[ωB97M-V//ωB97X-D3(BJ)] gaseous Ru(SiClF2)Cl3: ground-state spin multiplicity = 1
[ωB97M-V//ωB97X-D3(BJ)] gaseous W(PF3)4⁻, anion of: tetrakis(trifluorophosphine)tungsten: ground-state spin multiplicity = 2
[ωB97M-V//ωB97X-D3(BJ)] gaseous Pt(NH2)(acac)⁺, cation of: (acetylacetonato)(amido)platinum: ground-state spin multiplicity = 2
[ωB97M-V//ωB97X-D3(BJ)] gaseous Co(SiH3)(CO)⁺, rearranged, cation of: carbonyl(silyl)cobalt (remark: spin-contaminated): ground-state spin multiplicity = 2